First-principles data

With LDA, we obtain for polar orthorhombic (Pca21) ZrO2 with Ce on 12.5% of the cation sites, with the dopants filling adjacent cation planes in turn, normal to the polar phase's b axis (stress-free, Zr28Ce4O64 cell) a one third of the trace of the static dielectric tensor at fixed strain of 28.8, a static dielectric constant along the long a axis at fixed strain of 23.2, a static relative permittivity εr along the b axis at constant strain of 29.1 and a static dielectric constant parallel to the polarization axis c at constant strain of 34.1.

With LDA, we obtain for rutile TiO2 with 1 Si for Ti in 8 formula units ((110) film at -2% biaxial strain, space group C2/m, the ideal rutile cell's axes a ≤ b, single domain at 0 K and fixed strain) (remark: the same calculation in r2SCAN+rVV10 missed its lab check; for one orientation of the dopants; undoped rutile TiO2 comes out much too soft) an average static dielectric constant of 51.6, a static out-of-plane permittivity of 59.2, a static κ along the a axis of 49.2, a static εr along b of 49.2 and a zero-frequency relative permittivity for E ∥ c of 56.2.

With LDA, we obtain for a rutile cell of 16 TiO₂ formula units with 2 Ti replaced with Al and 1 O atom removed (lowest arrangement found, (101) film strained 50% of the way to the lattice of MoO2, space group P1, the ideal rutile cell's axes, single domain at 0 K and fixed strain) (remark: the same calculation in r2SCAN+rVV10 missed its lab check; the rutile cell can't hold a distortion that may lower it; for one orientation of the dopants; the cell is polar, so this may be a frozen ferroelectric's response; undoped rutile TiO2 comes out much too soft) an average static dielectric constant of 137, a static out-of-plane permittivity of 182, a static κ along the a axis of 89.5, a static εr along b of 108 and a zero-frequency relative permittivity for E ∥ c of 212.

With LDA, we obtain for Hf₀.₅Zr₀.₅O₂:Sc (12.5 cat%) in the monoclinic P21/c phase with compensating V_O on 3.12% of sites (in-plane lattice fixed to the polar phase's (001) plane at 0% biaxial strain, most stable orientation of this phase, one Hf₁₄Zr₁₄Sc₄O₆₂ special quasirandom structure) (remark: not checked against measurements) a one third of the trace of the static dielectric tensor at fixed strain of 17.5, an out-of-plane static permittivity at fixed strain, long axis along the film normal and twofold axis in plane of 15.4, a ⟨ε∞⟩ of 5.05, a lowest principal low-frequency permittivity at constant strain, electronic plus ionic of 15.1, a median principal value of the static relative permittivity tensor, constant strain of 18.5 and a largest eigenvalue of the static dielectric tensor at fixed strain of 19.0.